Relaxed structures from a DFT study of interstitial B at the C core of the Frank partial of vacancy type in SiC (P63mc)

They can include metastable forms and reference structures, such as a clean host or a free molecule. Learned potentials proposed many of the starting structures, and made any amorphous part.

The defect in the dipole's cell (BC360Si360, charge -1), relaxed in r2SCAN:
721
Lattice="15.9459 -19.0004 0.0069 16.0182 19.0004 0.1043 0 0 12.3107" pbc="T T T"
Si 17.696 -13.533 0.036
C 17.711 -11.615 0.044
Si 15.938 -10.961 0.03
C 15.941 -9.069 0.037
C 14.214 -6.497 0.033
Si 3.524 0.331 0.024
C 3.551 2.277 0.03
Si 21.258 -10.855 0.064
C 21.256 -8.972 0.063
Si 19.476 -8.417 0.056
Si 24.803 -8.035 0.067
C 19.49 -6.533 0.066
Si 15.995 -5.929 0.053
Si 21.244 -5.856 0.072
C 16.054 -4.06 0.073
C 21.264 -3.992 0.086
Si 12.58 -3.356 0.053
Si 17.812 -3.434 0.088
C 17.898 -1.563 0.118
C 12.761 -1.532 0.097
Si 11.062 -0.897 0.102
Si 16.159 -0.938 0.11
Si 21.37 -0.911 0.136
C 11.091 0.902 0.122
C 16.135 0.928 0.134
Si 14.396 1.542 0.119
C 8.969 2.869 0.087
Si 5.345 3.02 0.068
C 14.289 3.404 0.106
C 19.488 3.42 0.132
Si 10.726 3.74 0.094
Si 21.243 3.987 0.136
Si 16.027 4.053 0.113
C 5.343 4.958 0.066
C 10.68 5.6 0.086
Si 7.1 5.771 0.074
C 21.27 5.845 0.104
C 16.005 5.927 0.101
Si 12.451 6.369 0.091
Si 17.766 6.569 0.104
C 7.121 7.676 0.068
C 12.466 8.25 0.083
C 17.767 8.461 0.091
Si 10.659 8.681 0.076
Si 15.991 9.077 0.087
C 10.666 10.564 0.066
Si 9.285 1.034 0.153
Si 19.541 1.551 0.19
C 7.302 -1.124 0.268
C 21.277 0.917 0.282
C 25.259 0.462 1.357
C 16.755 -16.739 1.54
C 13.224 -14.04 1.531
C 9.729 -11.115 1.529
C 7.95 -8.417 1.512
Si 11.523 -8.167 1.538
C 11.544 -6.291 1.54
C 6.17 -5.717 1.506
Si 8.007 -5.339 1.51
C 8.051 -3.511 1.486
C 2.631 -2.895 1.5
Si 4.475 -2.303 1.5
Si 24.237 -1.102 1.541
Si 0.75 0.332 1.512
Si 27.18 0.529 1.505
C 18.596 -14.168 1.578
Si 15.021 -13.483 1.551
Si 20.375 -13.451 1.6
C 15.039 -11.566 1.565
C 20.387 -11.538 1.602
Si 18.597 -10.968 1.587
Si 13.284 -10.828 1.551
C 18.599 -9.075 1.591
C 13.275 -8.94 1.557
C 23.928 -8.737 1.606
Si 16.832 -8.447 1.58
Si 22.123 -8.29 1.604
C 16.856 -6.562 1.591
C 22.126 -6.425 1.61
Si 18.62 -5.928 1.605
Si 13.357 -5.846 1.57
Si 23.873 -5.705 1.603
C 18.663 -4.058 1.623
C 13.43 -3.999 1.591
C 23.852 -3.886 1.598
Si 15.207 -3.423 1.612
Si 20.41 -3.399 1.631
Si 9.849 -3.066 1.552
Si 25.504 -2.975 1.598
C 29.109 -2.935 1.587
C 15.316 -1.559 1.645
C 10.055 -1.219 1.639
Si 13.591 -0.929 1.642
C 4.422 -0.328 1.565
C 30.865 -0.304 1.592
C 6.285 2.425 1.604
C 27.355 2.517 1.589
Si 2.632 2.907 1.561
Si 29.175 3.026 1.614
Si 8.019 3.32 1.629
C 11.67 3.31 1.64
Si 23.871 3.795 1.582
Si 13.403 3.982 1.643
C 8.016 5.231 1.616
C 23.927 5.637 1.598
C 13.365 5.835 1.633
C 18.636 5.929 1.647
Si 25.748 5.993 1.617
Si 9.767 6.096 1.623
Si 15.12 6.533 1.638
Si 20.41 6.504 1.642
C 9.794 7.982 1.616
Si 7.98 8.386 1.607
C 15.122 8.42 1.627
C 20.415 8.383 1.629
Si 23.991 8.704 1.618
Si 13.328 8.938 1.621
Si 18.654 9.073 1.631
C 13.322 10.839 1.61
C 18.642 10.968 1.624
Si 11.514 11.298 1.604
Si 22.201 11.389 1.621
Si 16.862 11.633 1.615
C 11.5 13.213 1.596
C 16.844 13.556 1.607
Si 13.222 14.087 1.594
Si 18.646 14.175 1.609
Si 14.969 16.756 1.591
C 20.507 -1.54 1.667
Si 18.749 -0.935 1.663
C 7.49 -0.722 1.672
C 8.885 -0.091 1.709
C 13.584 0.917 1.661
C 18.702 0.928 1.715
Si 11.841 1.492 1.668
Si 16.964 1.561 1.678
C 16.892 3.437 1.656
C 22.086 3.357 1.68
Si 18.637 4.054 1.666
Si 22.168 1.514 1.861
Si 6.112 0.499 2.04
Si 24.475 1.273 2.84
Si 7.26 -2.498 2.927
C 14.024 -16.69 3.05
C 8.871 -6.031 3.047
Si 5.345 -4.936 3.041
C 5.383 -2.975 3.026
Si 15.854 -16.089 3.076
C 15.899 -14.162 3.092
Si 17.695 -13.534 3.113
Si 12.375 -13.303 3.07
C 17.71 -11.616 3.122
C 12.383 -11.394 3.086
Si 15.938 -10.962 3.108
Si 21.258 -10.856 3.142
Si 10.638 -10.588 3.071
C 15.941 -9.069 3.114
C 21.256 -8.973 3.14
C 10.615 -8.708 3.074
Si 14.185 -8.372 3.101
Si 19.476 -8.418 3.134
Si 24.803 -8.035 3.145
Si 8.863 -7.898 3.059
C 14.215 -6.497 3.109
C 19.49 -6.533 3.143
C 24.806 -6.165 3.141
Si 15.995 -5.929 3.13
Si 21.244 -5.856 3.15
Si 10.687 -5.608 3.078
Si 26.527 -5.267 3.141
C 16.055 -4.061 3.15
C 10.755 -3.749 3.092
Si 12.583 -3.36 3.13
Si 23 -3.312 3.135
C 26.497 -3.338 3.135
Si 28.159 -2.334 3.12
C 23.166 -1.417 3.109
C 1.655 -0.314 3.057
C 28.049 -0.272 3.07
Si 3.472 0.317 3.092
Si 29.943 0.356 3.123
C 3.548 2.273 3.103
Si 5.348 3.031 3.141
C 24.689 3.089 3.103
Si 26.535 3.319 3.134
C 5.344 4.958 3.135
Si 23.069 6.32 3.147
C 7.121 7.675 3.145
C 10.666 10.563 3.144
Si 14.178 11.551 3.148
C 14.15 13.492 3.137
C 19.546 13.515 3.148
Si 15.933 14.19 3.142
C 15.898 16.118 3.134
Si 17.724 16.756 3.144
C 21.264 -3.992 3.163
Si 17.813 -3.434 3.165
C 17.898 -1.563 3.196
C 12.748 -1.534 3.176
Si 11.043 -0.904 3.18
Si 16.16 -0.938 3.187
Si 21.37 -0.911 3.213
C 11.058 0.894 3.209
C 16.137 0.928 3.212
Si 9.235 0.981 3.244
Si 14.398 1.543 3.199
C 8.966 2.846 3.173
C 14.29 3.404 3.184
C 19.489 3.42 3.21
Si 10.72 3.731 3.177
Si 21.244 3.987 3.214
Si 16.028 4.054 3.191
C 26.594 5.238 3.155
C 10.678 5.596 3.165
Si 7.103 5.771 3.151
C 21.27 5.845 3.183
C 16.005 5.927 3.179
Si 12.45 6.367 3.17
Si 17.766 6.569 3.183
C 12.466 8.248 3.161
C 23.073 8.188 3.156
C 17.766 8.461 3.172
Si 10.658 8.681 3.154
Si 21.32 8.947 3.167
Si 15.991 9.077 3.166
C 21.306 10.831 3.163
C 15.976 10.981 3.155
Si 19.548 11.591 3.157
Si 19.543 1.551 3.267
C 21.278 0.917 3.359
Si 6.114 0.453 4.422
C 25.259 0.462 4.434
C 8.062 -3.393 4.502
C 16.756 -16.739 4.618
C 13.223 -14.04 4.609
Si 15.02 -13.483 4.629
C 15.039 -11.566 4.642
C 9.729 -11.114 4.607
Si 13.285 -10.829 4.628
C 13.276 -8.941 4.635
C 7.947 -8.42 4.593
Si 11.526 -8.168 4.617
C 11.55 -6.294 4.619
Si 13.361 -5.846 4.648
C 6.189 -5.681 4.581
Si 8.012 -5.263 4.555
Si 9.864 -3.065 4.63
C 2.634 -2.888 4.574
Si 4.478 -2.272 4.576
Si 24.237 -1.102 4.618
C 4.371 -0.325 4.637
Si 0.752 0.333 4.597
Si 27.179 0.529 4.582
Si 2.634 2.905 4.64
C 18.597 -14.169 4.655
Si 20.378 -13.459 4.68
C 20.388 -11.543 4.678
Si 18.597 -10.97 4.664
C 18.599 -9.076 4.668
C 23.928 -8.737 4.683
Si 16.832 -8.448 4.658
Si 22.123 -8.289 4.681
C 16.856 -6.562 4.669
C 22.126 -6.424 4.687
Si 18.619 -5.928 4.683
Si 23.873 -5.705 4.68
C 18.663 -4.058 4.701
C 13.434 -4 4.669
C 23.852 -3.886 4.676
Si 15.209 -3.423 4.69
Si 20.41 -3.399 4.708
Si 25.504 -2.975 4.675
C 29.108 -2.934 4.665
C 15.315 -1.559 4.72
C 20.508 -1.54 4.745
C 10.041 -1.23 4.721
Si 13.589 -0.929 4.716
Si 18.75 -0.935 4.741
C 30.867 -0.303 4.673
C 13.581 0.917 4.735
Si 11.834 1.488 4.739
C 6.277 2.435 4.688
C 27.355 2.518 4.666
Si 29.175 3.026 4.692
Si 8.011 3.316 4.705
C 11.671 3.308 4.716
C 16.894 3.437 4.733
Si 23.871 3.795 4.66
Si 13.403 3.981 4.72
Si 18.638 4.055 4.744
C 8.016 5.229 4.694
C 23.927 5.638 4.676
C 13.365 5.834 4.711
C 18.637 5.929 4.724
Si 25.748 5.993 4.696
Si 9.765 6.095 4.701
Si 15.12 6.533 4.715
Si 20.411 6.505 4.72
C 9.794 7.982 4.693
Si 7.98 8.386 4.684
C 15.121 8.42 4.705
C 20.415 8.384 4.708
Si 23.989 8.703 4.698
Si 13.327 8.938 4.699
Si 18.657 9.081 4.707
C 13.321 10.839 4.688
C 18.647 10.981 4.698
Si 11.514 11.298 4.682
Si 22.211 11.41 4.696
Si 16.865 11.638 4.692
C 11.5 13.214 4.674
C 16.851 13.56 4.682
Si 13.222 14.087 4.672
Si 18.655 14.188 4.685
Si 14.968 16.757 4.67
C 8.805 -0.177 4.785
C 18.705 0.928 4.792
Si 16.968 1.561 4.754
C 22.086 3.357 4.758
Si 22.168 1.514 4.939
C 7.421 -0.744 4.971
Si 24.476 1.273 5.918
Si 7.244 -2.431 5.966
C 14.023 -16.69 6.127
Si 12.375 -13.302 6.148
Si 10.637 -10.584 6.149
Si 8.86 -7.883 6.126
C 8.868 -6.006 6.103
Si 5.35 -4.917 6.115
C 5.384 -2.959 6.098
C 1.675 -0.307 6.139
C 28.047 -0.272 6.147
Si 15.852 -16.088 6.153
C 15.898 -14.162 6.169
Si 17.694 -13.533 6.189
C 17.709 -11.615 6.199
C 12.383 -11.393 6.163
Si 15.937 -10.961 6.185
Si 21.257 -10.853 6.217
C 15.941 -9.069 6.192
C 21.256 -8.971 6.217
C 10.613 -8.702 6.152
Si 14.185 -8.371 6.179
Si 19.476 -8.417 6.211
Si 24.803 -8.034 6.222
C 14.215 -6.497 6.189
C 19.49 -6.533 6.221
C 24.806 -6.164 6.219
Si 15.995 -5.929 6.208
Si 21.244 -5.856 6.227
Si 10.689 -5.606 6.154
Si 26.527 -5.267 6.218
C 16.054 -4.061 6.228
C 21.264 -3.992 6.241
C 10.764 -3.75 6.17
Si 12.587 -3.36 6.207
Si 17.813 -3.435 6.243
Si 23 -3.312 6.213
C 26.496 -3.338 6.213
Si 28.158 -2.334 6.198
C 12.75 -1.533 6.25
C 23.167 -1.417 6.187
Si 3.513 0.334 6.173
Si 29.94 0.356 6.2
C 3.552 2.277 6.183
C 8.962 2.837 6.245
Si 5.358 2.998 6.214
C 24.69 3.089 6.18
Si 26.536 3.32 6.211
Si 10.719 3.729 6.25
C 5.345 4.945 6.214
C 26.595 5.239 6.233
C 10.676 5.594 6.241
Si 7.099 5.768 6.226
Si 23.069 6.32 6.225
Si 12.449 6.367 6.247
C 7.12 7.675 6.222
C 12.465 8.248 6.238
C 23.072 8.188 6.235
C 17.767 8.464 6.247
Si 10.658 8.681 6.231
Si 21.321 8.953 6.242
Si 15.991 9.079 6.242
C 10.665 10.563 6.221
C 21.31 10.842 6.235
C 15.978 10.983 6.231
Si 14.179 11.552 6.224
Si 19.551 11.599 6.234
C 14.152 13.494 6.213
C 19.552 13.524 6.225
Si 15.937 14.193 6.218
C 15.902 16.121 6.211
Si 17.73 16.764 6.22
C 17.899 -1.563 6.272
Si 11.044 -0.904 6.251
Si 16.161 -0.938 6.262
Si 21.371 -0.911 6.291
C 11.049 0.893 6.276
C 16.141 0.928 6.286
Si 9.221 0.967 6.301
Si 14.405 1.544 6.269
Si 19.544 1.551 6.345
C 14.293 3.405 6.259
C 19.489 3.42 6.288
Si 21.244 3.987 6.291
Si 16.03 4.055 6.268
C 21.27 5.845 6.26
C 16.007 5.928 6.256
Si 17.767 6.572 6.259
C 21.279 0.916 6.437
C 8.073 -3.42 7.54
C 25.259 0.462 7.513
Si 8.014 -5.274 7.62
Si 4.481 -2.266 7.644
C 16.753 -16.738 7.694
C 18.595 -14.165 7.73
C 13.224 -14.039 7.687
Si 15.021 -13.483 7.707
Si 20.373 -13.446 7.743
C 15.039 -11.566 7.72
C 9.728 -11.112 7.685
Si 18.596 -10.967 7.741
Si 13.284 -10.828 7.706
C 18.598 -9.073 7.746
C 13.275 -8.94 7.713
C 7.95 -8.41 7.667
Si 16.831 -8.446 7.736
Si 11.524 -8.165 7.695
C 16.856 -6.561 7.747
C 11.546 -6.29 7.7
Si 13.358 -5.845 7.726
C 6.188 -5.68 7.656
C 13.432 -3.999 7.749
Si 9.87 -3.068 7.7
C 2.637 -2.883 7.652
C 29.108 -2.935 7.742
Si 24.237 -1.102 7.696
C 4.401 -0.315 7.715
C 30.864 -0.303 7.747
Si 0.747 0.333 7.667
Si 27.18 0.529 7.66
C 27.356 2.518 7.744
Si 2.63 2.909 7.713
Si 23.871 3.795 7.738
Si 13.222 14.088 7.748
Si 14.969 16.757 7.746
C 20.386 -11.534 7.751
C 23.928 -8.736 7.761
Si 22.123 -8.29 7.759
C 22.126 -6.424 7.765
Si 18.619 -5.928 7.761
Si 23.873 -5.705 7.758
C 18.663 -4.058 7.779
C 23.852 -3.886 7.754
Si 15.208 -3.423 7.768
Si 20.409 -3.399 7.786
Si 25.504 -2.975 7.753
C 15.319 -1.56 7.796
C 20.508 -1.54 7.822
C 10.055 -1.233 7.795
Si 13.595 -0.928 7.788
Si 18.75 -0.935 7.818
C 8.824 -0.187 7.839
C 13.593 0.917 7.801
Si 11.851 1.493 7.794
Si 16.967 1.561 7.831
C 6.289 2.429 7.755
Si 29.176 3.026 7.77
Si 8.016 3.322 7.774
C 11.674 3.311 7.787
C 16.894 3.437 7.811
C 22.086 3.357 7.836
Si 13.405 3.983 7.795
Si 18.638 4.055 7.821
C 8.016 5.232 7.768
C 23.927 5.638 7.753
C 13.366 5.836 7.787
C 18.637 5.929 7.801
Si 25.748 5.995 7.773
Si 9.766 6.096 7.777
Si 15.12 6.533 7.792
Si 20.411 6.506 7.796
C 9.794 7.982 7.77
Si 7.98 8.387 7.76
C 15.121 8.42 7.782
C 20.415 8.386 7.782
Si 23.991 8.709 7.774
Si 13.328 8.938 7.776
Si 18.656 9.081 7.782
C 13.321 10.839 7.764
C 18.648 10.982 7.772
Si 11.514 11.298 7.759
Si 22.21 11.412 7.772
Si 16.866 11.639 7.768
C 11.5 13.214 7.751
C 16.852 13.562 7.759
Si 18.657 14.191 7.761
C 18.704 0.928 7.87
C 7.462 -0.785 8.008
Si 22.168 1.514 8.018
Si 6.1 0.485 8.153
Si 7.247 -2.519 8.96
Si 24.475 1.273 8.996
C 14.024 -16.69 9.205
Si 15.854 -16.088 9.232
C 15.9 -14.162 9.247
Si 12.375 -13.302 9.225
C 12.382 -11.392 9.241
Si 10.637 -10.584 9.226
C 10.611 -8.701 9.23
Si 8.859 -7.882 9.205
C 8.864 -6.002 9.182
Si 10.684 -5.599 9.236
Si 5.343 -4.933 9.192
C 5.384 -2.968 9.166
C 1.651 -0.312 9.211
C 28.049 -0.272 9.226
Si 3.466 0.324 9.246
Si 17.696 -13.533 9.268
C 17.711 -11.615 9.277
Si 15.938 -10.961 9.263
Si 21.256 -10.855 9.295
C 15.941 -9.069 9.27
C 21.255 -8.972 9.295
Si 14.185 -8.371 9.257
Si 19.475 -8.417 9.289
Si 24.803 -8.034 9.3
C 14.214 -6.497 9.267
C 19.49 -6.533 9.299
C 24.806 -6.164 9.297
Si 15.994 -5.929 9.286
Si 21.244 -5.856 9.305
Si 26.527 -5.267 9.296
C 16.054 -4.06 9.306
C 21.264 -3.992 9.319
C 10.749 -3.739 9.258
Si 12.582 -3.357 9.287
Si 17.813 -3.434 9.321
Si 23 -3.312 9.291
C 26.497 -3.338 9.291
Si 28.159 -2.334 9.276
C 12.762 -1.533 9.325
C 23.166 -1.416 9.265
Si 11.066 -0.895 9.318
Si 16.16 -0.938 9.341
Si 29.943 0.356 9.279
C 11.093 0.902 9.326
Si 9.281 1.004 9.338
Si 14.401 1.543 9.346
C 3.541 2.282 9.257
C 8.966 2.854 9.317
Si 5.334 3.062 9.274
C 24.69 3.089 9.258
Si 26.536 3.32 9.289
C 14.291 3.404 9.337
Si 10.724 3.733 9.325
Si 16.028 4.053 9.346
C 5.337 4.98 9.276
C 26.595 5.239 9.311
C 10.679 5.597 9.318
Si 7.1 5.777 9.3
C 21.27 5.845 9.337
C 16.006 5.927 9.334
Si 23.069 6.321 9.302
Si 12.451 6.368 9.324
Si 17.766 6.57 9.335
C 7.12 7.679 9.298
C 12.466 8.249 9.316
C 23.073 8.189 9.31
C 17.766 8.461 9.321
Si 10.658 8.681 9.308
Si 21.32 8.95 9.317
Si 15.991 9.078 9.318
C 10.666 10.564 9.298
C 21.308 10.837 9.31
C 15.977 10.981 9.307
Si 14.178 11.551 9.301
Si 19.548 11.592 9.311
C 14.151 13.493 9.29
C 19.547 13.518 9.303
Si 15.934 14.191 9.294
C 15.9 16.119 9.288
Si 17.726 16.759 9.297
C 17.899 -1.563 9.35
Si 21.37 -0.911 9.369
C 16.138 0.928 9.364
Si 19.542 1.551 9.423
C 19.488 3.42 9.365
Si 21.244 3.987 9.369
C 21.277 0.917 9.515
Si 6.031 0.62 10.498
C 8.03 -3.383 10.639
C 25.259 0.462 10.59
C 7.949 -8.416 10.743
C 6.178 -5.698 10.734
Si 8.001 -5.274 10.695
C 2.636 -2.892 10.729
Si 4.483 -2.296 10.734
Si 27.179 0.529 10.738
C 16.756 -16.739 10.775
C 18.598 -14.167 10.811
C 13.224 -14.039 10.764
Si 15.021 -13.482 10.784
Si 20.378 -13.453 10.833
C 15.039 -11.566 10.798
C 20.388 -11.539 10.834
C 9.728 -11.114 10.762
Si 18.597 -10.969 10.82
Si 13.284 -10.828 10.784
C 18.599 -9.075 10.824
C 13.275 -8.94 10.79
C 23.928 -8.736 10.839
Si 16.832 -8.447 10.814
Si 22.123 -8.29 10.836
Si 11.524 -8.165 10.772
C 16.856 -6.561 10.825
C 22.126 -6.425 10.843
C 11.544 -6.289 10.776
Si 18.619 -5.928 10.838
Si 13.357 -5.845 10.804
Si 23.873 -5.705 10.836
C 13.43 -3.998 10.827
C 23.852 -3.886 10.831
Si 15.207 -3.423 10.846
Si 9.845 -3.034 10.789
Si 25.504 -2.975 10.831
C 29.109 -2.935 10.82
Si 24.237 -1.102 10.774
C 4.37 -0.323 10.791
C 30.868 -0.304 10.829
C 8.952 -0.064 10.847
Si 0.755 0.333 10.754
C 6.241 2.528 10.827
C 27.356 2.518 10.822
Si 2.633 2.908 10.796
Si 29.176 3.026 10.848
Si 23.871 3.795 10.815
C 8.015 5.24 10.844
C 23.927 5.638 10.83
C 9.794 7.984 10.848
Si 7.98 8.387 10.839
C 13.322 10.839 10.842
C 18.642 10.968 10.845
Si 11.514 11.298 10.836
Si 22.208 11.398 10.848
Si 16.862 11.634 10.845
C 11.5 13.214 10.828
C 16.845 13.557 10.834
Si 13.222 14.087 10.826
Si 18.647 14.177 10.839
Si 14.97 16.756 10.825
C 18.662 -4.058 10.856
Si 20.409 -3.399 10.864
C 15.318 -1.559 10.875
C 20.507 -1.54 10.9
C 10.076 -1.194 10.872
Si 13.594 -0.929 10.869
Si 18.749 -0.935 10.896
C 13.589 0.917 10.885
C 18.702 0.928 10.948
Si 11.847 1.491 10.878
Si 16.964 1.56 10.91
Si 8.011 3.335 10.85
C 11.671 3.309 10.868
C 16.892 3.436 10.889
C 22.086 3.357 10.913
Si 13.404 3.982 10.874
Si 18.637 4.054 10.899
C 13.366 5.835 10.865
C 18.635 5.929 10.878
Si 25.748 5.994 10.85
Si 9.767 6.099 10.854
Si 15.121 6.533 10.87
Si 20.41 6.504 10.873
C 15.122 8.42 10.859
C 20.414 8.383 10.858
Si 23.991 8.705 10.851
Si 13.328 8.938 10.854
Si 18.654 9.073 10.857
Si 22.167 1.514 11.095
B 7.546 -0.312 11.348
Si 24.475 1.273 12.073
Si 7.185 -2.873 12.245
C 14.024 -16.69 12.283
Si 15.853 -16.088 12.31
C 15.899 -14.162 12.325
Si 12.375 -13.303 12.303
C 12.382 -11.393 12.318
Si 10.637 -10.586 12.304
C 10.611 -8.703 12.306
Si 14.185 -8.371 12.334
Si 8.859 -7.886 12.28
C 8.859 -6.005 12.261
Si 10.68 -5.599 12.309
Si 5.288 -5.014 12.275
C 10.745 -3.736 12.325
C 5.304 -3.108 12.26
C 23.166 -1.416 12.342
C 1.68 -0.31 12.298
C 28.048 -0.272 12.303
C 24.689 3.089 12.336
C 24.806 -6.164 12.375
Si 26.527 -5.267 12.374
Si 23 -3.312 12.368
C 26.497 -3.339 12.368
Si 28.159 -2.335 12.353
Si 29.941 0.356 12.356
Si 26.536 3.319 12.366
C 26.595 5.238 12.388
Si 23.069 6.319 12.379
C 23.072 8.188 12.388
Si 21.319 8.945 12.395
C 21.302 10.829 12.388
C 15.977 10.98 12.386
Si 14.178 11.551 12.38
Si 19.53 11.568 12.389
C 14.151 13.493 12.368
C 19.507 13.471 12.381
Si 15.935 14.19 12.373
C 15.903 16.119 12.366
Si 17.732 16.761 12.377
